Computed values

We ran PET-OMat-S (machine-learned potential) on SrHfIrAl (F-43m) and found that its shear modulus (Hill average) is 23.20 GPa, its Young's modulus (Hill average) is 64.96 GPa, its elastic constant C11 is 160.2 GPa, its elastic constant C12 is 81.93 GPa, its elastic constant C44 is 16.12 GPa and its Poisson's ratio (Hill average) is 0.400.
When cubic Mg4Co3PtSb4 (P-43m) is calculated with PET-OMat-S (machine-learned potential), the shear modulus (Hill average) is 38.84 GPa, the Young's modulus (Hill average) is 101.4 GPa, the highest zone-centre vibration of the computed cell is 282.5 cm⁻¹, the energy of mixing from MgCoSb and MgPtSb in the F-43m structure is -2.382 meV/atom, the Poisson's ratio (Hill average) is 0.305 and the longitudinal speed of sound in a polycrystal is 4.499 km/s.
When tetragonal Pb4SnS3Se2 (I4mm) is calculated with PET-OMAD-S (machine-learned potential), the shear modulus (Hill average) is 23.08 GPa, the Young's modulus (Hill average) is 60.24 GPa, the elastic constant C11 is 83.79 GPa, the elastic constant C12 is 60.67 GPa, the elastic constant C13 is 11.24 GPa and the elastic constant C33 is 130.3 GPa.
When AgCd2AlS4 (I-42m) is calculated with PET-OMat-S+D3(BJ) (machine-learned potential), the shear modulus (Hill average) is 17.06 GPa, the Young's modulus (Hill average) is 47.00 GPa, the elastic constant C11 is 79.08 GPa, the elastic constant C12 is 59.04 GPa, the elastic constant C13 is 56.75 GPa and the elastic constant C33 is 73.73 GPa.
When AlMo5 (Cmmm) is calculated with SevenNet-l3i5 (machine-learned potential), the shear modulus (Hill average) is 57.07 GPa, the Young's modulus (Hill average) is 158.7 GPa, the Poisson's ratio (Hill average) is 0.390, the longitudinal speed of sound in a polycrystal is 5.958 km/s, the transverse speed of sound in a polycrystal is 2.526 km/s and the elastic Debye temperature is 339.7 K.
We ran MACE-MPA-0 (machine-learned potential) on trigonal PdCo2InSb (P3m1) and found that its shear modulus (Hill average) is 47.53 GPa, its Young's modulus (Hill average) is 125.8 GPa, its elastic constant C11 is 192.6 GPa, its elastic constant C12 is 119.3 GPa, its elastic constant C13 is 66.48 GPa and its elastic constant C33 is 186.0 GPa.
When cubic NbCu5 (F-43m) is calculated with MACE-MPA-0 (machine-learned potential), the shear modulus (Hill average) is 57.71 GPa, the Young's modulus (Hill average) is 152.9 GPa, the elastic constant C11 is 207.2 GPa, the elastic constant C12 is 115.0 GPa, the elastic constant C44 is 67.09 GPa and the Poisson's ratio (Hill average) is 0.325.
When Li3CuCl4 (I-42m) is calculated with DFT (PBEsol), the shear modulus (Hill average) is 8.75 GPa, the Young's modulus (Hill average) is 23.98 GPa, the elastic constant C11 is 37.19 GPa, the elastic constant C12 is 27.37 GPa and the elastic constant C13 is 27.58 GPa.
We ran PET-MAD-S 1.6 (machine-learned potential) on Ga3AlAsSbP2 (Pmm2) and found that its shear modulus (Hill average) is 40.78 GPa, its Young's modulus (Hill average) is 101.6 GPa, its highest zone-centre vibration of the computed cell is 397.7 cm⁻¹, its energy of mixing from Ga3AlAsSb3 and Ga3AlAsP3 in the Pmm2 structure is 28.60 meV/atom, its Poisson's ratio (Hill average) is 0.246 and its Vickers hardness (empirical estimate) is 6.159 GPa.
When orthorhombic ordered Y2As0.5Sb0.5Bi (Cmmm) is calculated with PET-MAD-S 1.6 (machine-learned potential), the shear modulus (Hill average) is 35.58 GPa, the Young's modulus (Hill average) is 88.91 GPa, the highest zone-centre vibration of the computed cell is 176.7 cm⁻¹, the energy of mixing from Y4AsSb3 and Y4AsBi3 in the Cmmm structure is 13.82 meV/atom, the Poisson's ratio (Hill average) is 0.249 and the longitudinal speed of sound in a polycrystal is 3.937 km/s.
We ran MACE-MPA-0 (machine-learned potential) on trigonal Ta3MoGe2C2 (P3m1) and found that its shear modulus (Hill average) is 98.39 GPa, its Young's modulus (Hill average) is 255.6 GPa, its elastic constant C11 is 341.8 GPa, its elastic constant C12 is 143.5 GPa, its elastic constant C13 is 167.7 GPa and its elastic constant C33 is 270.9 GPa.
We ran Hartree-Fock on rhombohedral LiFeSn2O6 (R3) (remark: not the ground state) and found that its shear modulus (Hill average) is 92.39 GPa, its Young's modulus (Hill average) is 234.7 GPa, its elastic constant C11 is 341.2 GPa, its elastic constant C12 is 133.7 GPa, its elastic constant C13 is 81.68 GPa and its elastic constant C33 is 273.7 GPa.